{"compound": "CH2C(O)CHCHC(CC)CC adsorbed on Ru(10-11)", "method": "optB88-vdW//rev-vdW-DF2", "remark": "the same calculation in rev-vdW-DF2 missed its lab check", "E_f [CH4(g)/H2O(g)/H2(g) reference] [eV]": 9.29}